Simulation summary

- Ni6ZnAlC2 (space group P4/mmm): PBE volume 10.7 A^3/atom
- ScNiO$_3$ (space group P4mm, #99): MACE-MPA-0 (machine-learned potential) (remark: doubtful: it relaxed to a cell whose proportions differ from the given one's by over 8%) volume 11.9 A^3/atom
- CaMnFeP2 (space group I-4m2): PBEsol ΔE$_f$ -0.88 eV/atom
- CaMgTe2 (space group P3m1), +3.6% biaxial strain in the (0001) plane, other dimensions held: GW (G0W0 from PBE) theoretical bandgap energy 3.21 eV